DFT results

formula & symmetry & case & method & remark & result \\
\hline
pristine Ru(0001) & - & band of the wag of CH2 bonded to C and two Ru (the lower in wavenumber of 2 such; one mode per cell) at the reacting site after the step Et* → CH2=CH2* + H* (earlier: Et is adsorbed alone), 1.0 nm² surface cell & rev-vdW-DF2 & such values missed their lab check in r2SCAN+rVV10; the product may have lower forms & harmonic frequency 1019 cm^-1 \\
beta-Si3N4 (0001) (clean surface) & - & C atom (bonded to 3 H and Si; one of 2 alike) of intact adsorbed SiMe2(NMe2)2, surface coverage 0.67 nm⁻² & r²SCAN+rVV10 & the surface is metastable, as it has a lower form; at best metastable, as a reacted form is lower & interatomic distance between bonded C and H atoms 1.09 Å; interatomic distance between bonded C and Si atoms 1.89 Å; height above the topmost non-hydrogen atom of the adsorbate-free surface 3.9 Å \\
amorphous In-Ga-Zn-O (In:Ga:Zn = 10:1:1) & - & In atom (bonded to 5 O; 3.58 Å from the defect) at an O vacancy holding one H (charge +1; as H on metal; the missing O was bonded to 2 Ga and 1 Zn; nearest metals Ga at 1.8 Å, Zn at 1.9 Å, Ga at 2.8 Å, Ga at 3.2 Å and In at 3.5 Å) & r²SCAN & not checked against measurements; a learned potential made the glass; without the cell's charged background, about 0.2 eV higher per unit of positive charge; with the core hole its sign may differ & initial-state chemical shift of the In 1s binding energy from its mean in the defect-free film -0.04 eV; change in the atom's initial-state In 1s binding energy on introducing the defect -0.10 eV \\
Zn2SnO4 (P4122):W_Sn 12.5%, 1.5×10²¹ cm⁻³ & - & neutral dopants in a periodic supercell, undoped r2SCAN lattice parameters, without SOC & HSE06 on r²SCAN geometries & not checked against measurements & calculated band gap Eg of the undoped host 3.226 eV \\
amorphous SiO2 with 4.1 OH per nm² & - & gain peak (mostly the antisymmetric deformation of CH3 bonded to Si) in the infrared difference spectrum (after less before, reacting groups only, field normal to the surface, 20 cm-1 line width) of the step O-H* + SiMe3(OEt) → O-SiMe2(OEt)* + CH4, 1.5 nm² cell & r²SCAN+rVV10 & not checked against measurements; one small patch, and a learned potential made the glass; the product may have lower forms & IR intensity gain per cell, expressed as a single line of equal peak height 5.4 km/mol \\
diamond cubic Si & Fd-3m & Ga on Si's site next to interstitial Ni, charge 0, spin 1/2, about Cs symmetry, nucleus: Si with 4 Si at 2.36 Å, 5.88 Å from the atom with the most spin, mean of 2 alike & PBEsol on HSE06 geometries & the isotropic part lacks core polarization & A_iso(²⁹Si) -8.55 MHz; anisotropic part b of the silicon-29 hyperfine interaction (where A∥ = a + 2b) -2.46 MHz \\
the reactant complex of the gas-phase protolysis Hf(CH3O)4 + N2H4 → Hf(NH2NH)(CH3O)3 + CH3OH & - & singlet & PW6B95-D3(BJ)//ωB97X-D3(BJ) & not checked against measurements & H − H(separated reactants) at 298 K -62.1 kJ mol⁻¹ \\
wurtzite aluminum nitride & - & H–Zn defect pair (H_i–Zn_Al), Q = +1, S = 1/2, point group ~Cs & r²SCAN on HSE06 geometries & - & spin population summed over all Al atoms 0.01 electrons; spin population summed over all H atoms 0.00 electrons; spin population summed over all N atoms 0.93 electrons; spin population summed over all Zn atoms 0.06 electrons \\
InGaZnO4 (amorphous, quench rate = 3 K/ps) & - & O atom (neighbours Zn at 1.91 Å (which has 4 O), Zn at 1.97 Å (4 O), In at 2.02 Å (6 O)), defect-free melt-quenched model 2, after rearrangement to a lower-energy configuration, 1 eV broadening, energies calibrated against the measured peak of ZnO & LAK with a full core hole on r²SCAN geometries & not checked against measurements; a learned potential made the glass & O K-edge absorption intensity at the top of peak 1 of 5 (as a cross section) 0.91 Mb; O K-edge absorption cross section at the 2nd of 5 peaks 0.71 Mb; σ_abs at the 3rd of 5 O K-edge peaks 0.68 Mb; σ_abs at the 4th of 5 O K-edge maxima 0.43 Mb; σ_abs at the 5th of 5 O K-edge maxima 0.38 Mb \\
F on O's site in amorphous Ga-Zn oxide (Ga:Zn = 5:1) & - & at an O site originally bonded to Ga at 1.84 Å, Ga at 1.86 Å, Zn at 2.03 Å, Fermi level at the conduction band minimum, against ½F2 and ½O2 & DD-PBE0 & a learned potential made the glass; not checked against measurements; one site in one model; the ion has left its site, so it's more like an interstitial near a neutral vacancy & defect formation energy E^f[X^q] for q = -1 -0.55 eV \\
SiGe (F-43m) with Cd on 1.56% of the Ge sites (3.7×10²⁰ cm⁻³) & - & ordered alloy, periodic array of neutral dopants, at the undoped r2SCAN lattice, no spin-orbit coupling & LAK on r²SCAN geometries & not checked against measurements; its carriers are neither clearly free nor bound & total spin moment per impurity 1.36 μB; spin magnetic moment at the Cd site 0.13 μB; magnetic moment on the ligands of Cd 0.24 μB \\
3C-SiC & F-43m & interstitial Si, 3C polytype, charge +3, spin 1/2, about C3v symmetry, nucleus: C with 4 Si at 1.87 to 1.89 Å, 6.45 Å from the atom with the most spin, mean of 6 alike & PBEsol on HSE06 geometries & the cell is far too small for this state & carbon-13 contact hyperfine coupling 16.6 MHz; b(¹³C) (where A∥ = a + 2b) -0.01 MHz; Voronoi spin population of the atom 0.003 electrons \\
atomic Al adsorbed on Al/Rh-terminated RhAl(110) precovered with 5.9 Cl per nm² & - & supercell area of 1.01 nm² & optB88-vdW//rev-vdW-DF2 & the same calculation in rev-vdW-DF2 missed its lab check on clean surfaces; an adsorbed state may be short-lived & formation energy referenced to solid Al -0.18 eV; adsorption energy penalty vs. the clean surface (positive = weaker binding) 0.46 eV \\
amorphous In-Ga-O with In:Ga = 1:2 & - & Ga atom (bonded to 4 O; 3.89 Å from the defect) at an O vacancy (charge 0; the missing O was bonded to 1 In and 2 Ga; nearest metals Ga at 1.5 Å, In at 1.5 Å, Ga at 2.5 Å, Ga at 3.3 Å and In at 3.4 Å) & HSE06 on r²SCAN geometries & such values missed their lab check; a learned potential made the glass & C_Q (e²qQ/h) of ⁷¹Ga -14.3 MHz \\
amorphous Ga-Zn-O with Ga:Zn = 2:1 & - & O atom (bonded to 2 Ga and 1 Zn at 1.81 to 2.03 Å), melt-quench model no. 7, without defects & r²SCAN with semicore states & such values missed their lab check; a learned potential made the glass & ¹⁷O C_Q -4.41 MHz \\
Pt segregant at the Σ3 (111)[1-10] STGB in bcc Mo & - & Mo substitutional site, 1.9 Å off the boundary plane, 1 solute/0.69 nm² & r²SCAN & this method missed its lab check & segregation energy ΔE_seg from a bulk Mo substitutional site (negative if bound) -0.70 eV \\
Lu-substituted InGaZnO4 (R3m, 11.1% of the Ga sublattice, 1.4×10²¹ cm⁻³) & - & periodically doped crystal, Ga and Zn segregated by layer, neutral dopants, cell held at the pristine r2SCAN size and shape, no spin-orbit interaction & r²SCAN & the same calculation in HSE06 missed its lab check & calculated ΔEg on doping (host-like band edges) 0.103 eV \\
amorphous In-Ga-Zn-O (In:Ga:Zn = 3:1:2) & - & O atom (neighbours In at 2.09 Å (which has 5 O), In at 2.15 Å (7 O), Zn at 2.17 Å (5 O), In at 2.18 Å (5 O)), no defects, quench #7, broadening = 1 eV, energy calibrated to expt. ZnO peak & r²SCAN with half a core hole & such values missed their lab check; a learned potential made the glass & O K-edge absorption threshold (taken at a cross-section of 0.25 Mb) 531.58 eV; centroid energy of the O K-edge absorption spectrum between 528 and 548 eV 538.34 eV; O K-edge XAS peak position (1st of 2 peaks) 533.3 eV; position of the 2nd of 2 oxygen K-edge absorption peaks 539.5 eV \\
reaction in which H3PO4 cleaves the Hf–N bond of HfF3-NHHf(OH)3, a model fragment of an oxidised hafnium nitride surface, in an aqueous medium & - & 3 extra explicit H2O, [etchant] = 1 M, incoming ligand coordinates to the metal first & ωB97M-V/C-PCM//B3LYP-D4 & this method missed its lab check; the change with temperature is unreliable; the metal has fewer neighbors than in many solids, so may react far more easily than its film; the metal may hold too few waters; ωB97M-V's barriers on metals are below measured ones; forms with a further bridge, which can be much lower, were left out & log10 of the pseudo-first-order Eyring rate constant per bond in s⁻¹ at 80 °C and 1 mol/L etchant 3.7; log10 of the pseudo-first-order Eyring rate constant per bond in s⁻¹ at 160 °C and 1 mol/L etchant 5.4 \\
surface step WBr5* + H* → WBr4* + HBr* on the Si-terminated (112) surface of tetragonal WSi2 with 7.2 pre-adsorbed H per nm² & - & supercell area of 1.24 nm² & harmonic transition-state theory on optB88-vdW//rev-vdW-DF2 & the same calculation in rev-vdW-DF2 missed its lab check on clean surfaces' barriers; the layer rearranges into a higher form than its reference, and a lower one may exist; the barrier may be too high, as the path starts above the reactants' lowest state; may be too fast, as any rise to the separated fragments isn't counted & common logarithm of the rate constant of the forward reaction in s⁻¹ per site, at 200 °C and unit coverages -8.5; common logarithm of the rate constant of the forward reaction in s⁻¹ per site, at 300 °C and unit coverages -4.7; common logarithm of the rate constant of the forward reaction in s⁻¹ per site, at 400 °C and unit coverages -2.0 \\
Mg solute at the Σ9(114)[1-10] STGB in fcc Cu & - & area per solute atom of 1.08 nm² & RPBE & only its sign in r2SCAN was checked against measurements & free-surface minus interface segregation energy per solute atom (Rice-Wang, negative = embrittling), with the solute at its as-cleaved surface site -0.01 eV \\
Ir(cod)Cp adsorbed on Ir(111) precovered with 5.6 NH per nm² & - & 1.61 nm² cell, cod: 1,5-cyclooctadiene & rev-vdW-DF2 & the layer has a lower arrangement that the search missed; the search may have missed a lower arrangement of the layer & net Bader charge of the adsorbate -0.03 e; work-function difference between the surface with and without the adsorbate 0.03 eV; highest adsorbate normal-mode frequency (harmonic approximation) 3153 cm^-1 \\
an extra B atom in amorphous W2C & - & relaxed from the largest voids, mean over sites & RPBE on r²SCAN geometries & not checked against measurements; a learned potential made the glass; the glass settled further at some sites & solution energy with bulk boron as the reference state -0.19 eV \\
orthorhombic RhSi (rhodium silicide) & Pnma, no. 62 & interstitial P (P_i), other low-energy position, P in place of a host Si pushed off-site, P neighbors Rh ×6 and Si ×2, P offset 0.07 Å from the nearest regular Si lattice site & PBEsol on rescaled r²SCAN geometries & not checked against measurements; the lowest interstitial has a host atom off its site, which may take a high barrier to reach & ZPE-uncorrected site energy measured from the r2SCAN-preferred phosphorus site (coordination of 6 Rh and 2 Si, host silicon displaced off the lattice sites) -0.02 eV \\